First-principles data

When LaMgAuAl2 in Imm2 is calculated with DFT (r2SCAN), the n(La 5d) per atom summed over filled states is 2.3, the occupied La 5d band center relative to the Fermi level is -1.90 eV, the n(La 4f) per atom summed over filled states is 0.1, the occupied La 4f band center relative to the Fermi level is -1.51 eV, the n(Au 5d) per atom summed over filled states is 9.6 and the occupied Au 5d band center relative to the Fermi level is -5.22 eV.

We ran DFT (r2SCAN) on TiMnCu4Zn2 in P4/mmm and found that its bulk modulus K is 132 GPa.

When Ca2BiAs in P4/mmm is calculated with r2SCAN+rVV10, the perceptual lightness L* is 83, the color coordinate a* is -2, the b* is 31 and the metric chroma C*ab is 31.

When Pt2Ga5 in C2/c is calculated with DFT (r2SCAN), the Re(ε) at 633 nm is 1.9 and the imaginary dielectric function ε2(633 nm) is 33.